According to DFT-PBE, ScTaO4 (P-4m2) (on the lattice of AlTaO4) has a mean nearest-neighbour (NN) spacing of 1.988 Å and a ⟨d_NN⟩ (Sc site, 4-fold coordination) of 2.025 Å.

According to DFT-PBEsol, CoPd2Ni3 (C2) (-3% uniaxial strain along [001], other dimensions held) has a mean nearest-neighbour (NN) spacing of 2.462 Å, a shortest bond length from Ni to its first coordination sphere of 2.441 Å and a longest Ni–neighbour distance in the first coordination sphere of 2.832 Å.

At the DFT-PBE level, Rb2NaYF6 (Fm-3m) (on the lattice of Cs2NaYF6) shows a mean nearest-neighbour (NN) spacing of 2.425 Å and a ⟨d_NN⟩ (Rb site, 12-fold coordination) of 3.251 Å.

According to DFT-r2SCAN, Pb3F5I (Cmc21) (applied [010]–[100] shear of +2.4%) has a mean nearest-neighbour (NN) spacing of 2.489 Å, a shortest bond length from Pb to its first coordination sphere of 2.312 Å and a longest Pb–neighbour distance in the first coordination sphere of 2.994 Å.

At the DFT-PBE level, HfNbN2 (hafnium niobium nitride) (C2/m) (+2.4% [100] uniaxial strain, lateral dimensions fixed) shows a mean nearest-neighbour (NN) spacing of 2.241 Å, a shortest bond length from Hf to its first coordination sphere of 2.248 Å and a longest Hf–neighbour distance in the first coordination sphere of 2.294 Å.

At the DFT-PBE level, YPtBi (F-43m) (+2% uniaxial strain along [111], other dimensions held) shows a mean nearest-neighbour (NN) spacing of 2.931 Å, a shortest bond length from Y to its first coordination sphere of 2.931 Å and a longest Y–neighbour distance in the first coordination sphere of 2.968 Å.

According to DFT-r2SCAN, AgCd2CCl (P4/mmm) (applied [100]–[001] shear of +1.5%) has a mean nearest-neighbour (NN) spacing of 2.430 Å, a shortest bond length from Ag to its first coordination sphere of 2.218 Å and a longest Ag–neighbour distance in the first coordination sphere of 2.218 Å.

At the DFT-PBE level, V5P4Br4 (Cm) (+2% biaxial strain in the (001) plane, other dimensions held) shows a mean nearest-neighbour (NN) spacing of 2.404 Å, a shortest bond length from P to its first coordination sphere of 2.267 Å and a longest P–neighbour distance in the first coordination sphere of 2.626 Å.

According to DFT-PBE, Sc2GaN3 (C2/m) (-3% uniaxial strain along [100], other dimensions held) has a mean nearest-neighbour (NN) spacing of 2.161 Å, a shortest bond length from Ga to its first coordination sphere of 2.115 Å and a longest Ga–neighbour distance in the first coordination sphere of 2.284 Å.

At the DFT-PBEsol level, intermetallic Ag2Ni3Sn2 (Cm) (biaxially strained by -4.5% in the (010) plane, cell otherwise fixed) shows a mean nearest-neighbour (NN) spacing of 2.421 Å, a shortest bond length from Ag to its first coordination sphere of 2.516 Å and a longest Ag–neighbour distance in the first coordination sphere of 3.073 Å.

According to DFT-PBEsol, ZrTi3N4 (R-3m) (+1.6% biaxial strain in the (0001) plane, other dimensions held) has a mean nearest-neighbour (NN) spacing of 2.159 Å, a shortest bond length from Zr to its first coordination sphere of 2.254 Å and a longest Zr–neighbour distance in the first coordination sphere of 2.254 Å.

At the DFT-PBE level, SmTiO2S (P4/mmm) (in the unit cell of LaTiO2S) shows a mean nearest-neighbour (NN) spacing of 2.245 Å and a ⟨d_NN⟩ (Sm site, 12-fold coordination) of 3.025 Å.

At the DFT-PBE level, an isolated sheet of CdMgCl4 (cadmium magnesium chloride) (strained +3.2% along both in-plane axes) shows a mean nearest-neighbour (NN) spacing of 2.589 Å, a geometric thickness (center to center of the outermost atoms) of 2.731 Å, a shortest bond length from Cl to its first coordination sphere of 2.562 Å and a longest Cl–neighbour distance in the first coordination sphere of 2.705 Å.

According to DFT (LDA), Cr3SnO8 (chromium tin oxide) (C2/m) (biaxially strained by +2.25% in the (001) plane, cell otherwise fixed) has a mean nearest-neighbour (NN) spacing of 1.913 Å, a shortest bond length from Cr to its first coordination sphere of 1.889 Å and a longest Cr–neighbour distance in the first coordination sphere of 1.963 Å.

According to DFT-PBEsol, GaB4N3P2 (R3m) (biaxially strained by +3% in the (0001) plane, cell otherwise fixed) has a mean nearest-neighbour (NN) spacing of 1.688 Å, a shortest bond length from Ga to its first coordination sphere of 1.915 Å and a longest Ga–neighbour distance in the first coordination sphere of 1.915 Å.

According to r2SCAN+D3(BJ), TaNbW2Se8 (tantalum niobium tungsten selenide) (Pmm2) (biaxially strained by -3.6% in the (010) plane, cell otherwise fixed) has a mean nearest-neighbour (NN) spacing of 2.533 Å, a shortest bond length from Ta to its first coordination sphere of 2.540 Å and a longest Ta–neighbour distance in the first coordination sphere of 2.552 Å.

At the DFT-PBEsol level, α-copper(I) tetrachloroaluminate (applied [001]–[110] shear of +3%) shows a mean nearest-neighbour (NN) spacing of 2.180 Å, a shortest bond length from Cl to its first coordination sphere of 2.156 Å and a longest Cl–neighbour distance in the first coordination sphere of 2.298 Å.

According to DFT-PBEsol, an isolated sheet of ZrVSe2Te2 (strained +0.8% along both in-plane axes) has a mean nearest-neighbour (NN) spacing of 2.609 Å, a geometric thickness (center to center of the outermost atoms) of 3.419 Å, a shortest bond length from Te to its first coordination sphere of 2.743 Å and a longest Te–neighbour distance in the first coordination sphere of 2.897 Å.

At the r2SCAN+D3(BJ) level, AuAsF4 (Cmmm) (in the unit cell of AuSbF4) shows a mean nearest-neighbour (NN) spacing of 2.139 Å and a ⟨d_NN⟩ (As site, 6-fold coordination) of 2.130 Å.

According to DFT-PBEsol, FeGeSi (Cmmm) (-3% biaxial strain in the (001) plane, other dimensions held) has a mean nearest-neighbour (NN) spacing of 2.381 Å, a shortest bond length from Fe to its first coordination sphere of 2.326 Å and a longest Fe–neighbour distance in the first coordination sphere of 2.493 Å.

At the DFT-PBEsol level, RbNbO3 (rubidium niobate) (Pm) (in the unit cell of KNbO3) shows a mean nearest-neighbour (NN) spacing of 2.084 Å and a ⟨d_NN⟩ (Rb site, 12-fold coordination) of 2.831 Å.

According to DFT-PBE, beta′-NbRu (applied [110]–[001] shear of +3.6%) has a mean nearest-neighbour (NN) spacing of 2.704 Å, a shortest bond length from Ru to its first coordination sphere of 2.704 Å and a longest Ru–neighbour distance in the first coordination sphere of 3.414 Å.

According to DFT-PBEsol, B2 NiMn (Pm-3m) (on the lattice of NiTi) has a mean nearest-neighbour (NN) spacing of 2.572 Å and a ⟨d_NN⟩ (Mn site, 8-fold coordination) of 2.572 Å.

According to DFT-PBEsol, NbVO5 (Cm) (+2.4% biaxial strain in the (010) plane, other dimensions held) has a mean nearest-neighbour (NN) spacing of 1.761 Å and a longest V–neighbour distance in the first coordination sphere of 2.103 Å.

At the DFT-PBE level, an isolated sheet of Sb2SeTe2 (strained +0.5% along both in-plane axes) shows a mean nearest-neighbour (NN) spacing of 2.980 Å, a geometric thickness (center to center of the outermost atoms) of 7.250 Å, a shortest bond length from Te to its first coordination sphere of 3.012 Å and a longest Te–neighbour distance in the first coordination sphere of 3.187 Å.

According to DFT-PBEsol, Pb2Si6C7Ge (P3m1) (in the unit cell of Sn2Si6C7Ge) has a mean nearest-neighbour (NN) spacing of 1.935 Å and a Pb-site bond distance averaged over the first neighbor shell of 2.140 Å.

At the DFT-PBEsol level, Cu3TeS3Cl (R3m) (+3% shear strain between [1-100] and [11-20]) shows a mean nearest-neighbour (NN) spacing of 2.291 Å, a shortest bond length from Cl to its first coordination sphere of 2.422 Å and a longest Cl–neighbour distance in the first coordination sphere of 2.431 Å.

At the PBE+D3(BJ) level, 1T-platinum diselenide (biaxially strained by +3% in the (0001) plane, cell otherwise fixed) shows a mean nearest-neighbour (NN) spacing of 2.559 Å, a shortest bond length from Pt to its first coordination sphere of 2.559 Å and a longest Pt–neighbour distance in the first coordination sphere of 2.559 Å.

According to DFT-r2SCAN, a sheet of WS2 (+1% uniaxial strain along a shortest lattice vector) has a mean nearest-neighbour (NN) spacing of 2.406 Å, a geometric thickness (center to center of the outermost atoms) of 3.110 Å, a shortest bond length from W to its first coordination sphere of 2.406 Å, a longest W–neighbour distance in the first coordination sphere of 2.415 Å and an in-plane transverse strain of -0.234 %.

At the DFT-PBEsol level, Ti4NbN5 (R-3m) (+1.6% uniaxial strain along [0001], other dimensions held) shows a mean nearest-neighbour (NN) spacing of 2.122 Å, a shortest bond length from Nb to its first coordination sphere of 2.204 Å and a longest Nb–neighbour distance in the first coordination sphere of 2.204 Å.

According to DFT-r2SCAN, Cd2HgTe3 (cadmium mercury telluride) (P3m1) (applied [1-100]–[11-20] shear of +2.25%) has a mean nearest-neighbour (NN) spacing of 2.837 Å, a shortest bond length from Hg to its first coordination sphere of 2.841 Å and a longest Hg–neighbour distance in the first coordination sphere of 2.851 Å.

According to DFT (LDA), ZrNbN2 (zirconium niobium nitride) (I41/amd) (biaxially strained by +3% in the (001) plane, cell otherwise fixed) has a mean nearest-neighbour (NN) spacing of 2.210 Å, a shortest bond length from Nb to its first coordination sphere of 2.201 Å and a longest Nb–neighbour distance in the first coordination sphere of 2.289 Å.